Computed values

conversion of Ru(CH3CH(CH2)CH3)Cl3* to RuCl3* plus CH3CH(CH2)CH3* on the RuAl(100) slab terminated by aluminum by RPBE//rev-vdW-DF2 → transition-state energy relative to the adsorbed reactant 1.24 eV